Simulation summary

| Compound | Space group | Case | Theory | Remark | Defect formation enthalpy ΔH<sub>f</sub> [eV] |
|---|---|---|---|---|---|
| rhombohedral Ga<sub>6</sub>N<sub>5</sub>P | R3 | neutral point defect V<sub>Ga</sub> (site 3 of 4), 24-atom cell, chemical potentials of the pure elements | r2SCAN+D4 | doubtful: it includes the strain energy of another functional's geometry | 4.83 |
| monoclinic LaScAl<sub>4</sub> | C2/m | neutral point defect V<sub>Sc</sub>, 36-atom cell, chemical potentials of the pure elements | SG4 | doubtful: it includes the strain energy of another functional's geometry | 1.86 |
| tetragonal CaMnRhP<sub>2</sub> | I-4m2 | neutral point defect Mn<sub>P</sub>, 25-atom cell, chemical potentials of the pure elements | N12 | doubtful: it includes the strain energy of another functional's geometry | 4.32 |
| Hf6TiC7 | R-3m | neutral C interstitial, 42-atom cell, from the pure elements | r2SCAN+SOC | doubtful: it includes the strain energy of another functional's geometry | 2.79 |
| tetragonal LiCuIn<sub>2</sub>Se<sub>4</sub> | I-42m | neutral point defect V<sub>Se</sub>, 32-atom cell, chemical potentials of the pure elements | PBEsol+D3 | doubtful: it includes the strain energy of another functional's geometry | 2.62 |
| InNH5OF4 | P-1 | neutral H vacancy (site 2 of 5), 24-atom cell, from the pure elements | r2SCAN meta-GGA | - | 3.40 |
| trigonal HfZrTaS<sub>6</sub> | P312 | neutral point defect V<sub>S</sub>, 27-atom cell, chemical potentials of the pure elements | rVV10 | - | 3.38 |
| orthorhombic ordered In<sub>0.5</sub>Ga<sub>0.5</sub>P<sub>0.75</sub>As<sub>0.25</sub> | Amm2 | neutral point defect O<sub>i</sub>, 32-atom cell, chemical potentials of the pure elements | LAK | doubtful: it includes the strain energy of another functional's geometry | -1.45 |
| tetragonal BaPd<sub>4</sub>BiP<sub>2</sub> | P4/mmm | neutral point defect Pd<sub>P</sub>, 32-atom cell, chemical potentials of the pure elements | r2SCAN meta-GGA | doubtful | 0.91 |
| monoclinic Y<sub>8</sub>P<sub>3</sub>S<sub>4</sub> | C2/m | neutral point defect V<sub>Y</sub> (next to 3 P and 3 S), 30-atom cell, chemical potentials of the pure elements | DFT-LDA | doubtful: it includes the strain energy of another functional's geometry | 4.13 |
| BaLa2Pt | R-3m | neutral H interstitial, 28-atom cell, from the pure elements | DFT (PBEsol) | - | -0.80 |
| Ta6WMo | I4/mmm | neutral W-on-Mo antisite, 32-atom cell, from the pure elements | PET-OMAD-S (machine-learned potential) | - | 0.24 |